Calculated properties

(101)-oriented α-cristobalite SiO2 with a single-silanol surface concentration of 4.9 × 10¹⁴ cm⁻², V atom (bonded to O and 3 Cl, and to O of the surface) of intact adsorbed VOCl3, at a coverage of 0.61/nm² by r²SCAN ΔSCF on r²SCAN+rVV10 geometries (remark: its lab check passed, but had no case like this; its calibration, in a metal, may not carry over; less sure, as electrons probably drifted into a level that the hole pulls down; less sure for a transition metal in a compound) → binding energy E_b of the vanadium 2p3/2 level with respect to the vacuum level of the surface without adsorbates (calibrated to one measured line) 523.63 eV